Calculated properties

At the r2SCAN+rVV10 level, a vacuum-separated HfO2 (011) slab containing 8 cation planes and constructed from the non-centrosymmetric orthorhombic structure (space group Pca2_1) (polar axis c, with 1 × (O²⁻ added on the positive face and O²⁻ taken off on the negative face) per 37 Å² cell) (remark: not checked against measurements; includes the effect of the field from its faces' net charge; the bare film is only metastable; it may have no barrier to the lower form; only metastable) shows a reaction energy per pair of charges placed on the surfaces, relative to the clean slab (negative if favourable) of 0.005 eV.